Simulation summary

[DFT (PBEsol)] PtPd₂Al in Fmmm: DOS within ~0.4 eV of E_F = 0.578 states/eV per atom
[DFT (PBEsol)] Sn₄GeSi₃ in R3m, In_Sn defect (site 1 of 4), 1 in 16: a-axis lattice constant = 4.192 Å, lattice constant c = 42.63 Å, average distance from the impurity site to the 4 nearest atoms = 2.726 Å, volume change per atom = -0.302 %